Computed values

formula & symmetry & method & lowest optical phonon at the zone centre (negative if imaginary) [cm⁻¹] \\
\hline
Ag1 Cl2 Li1 & No. 160 & optB88-vdW & 32.56 \\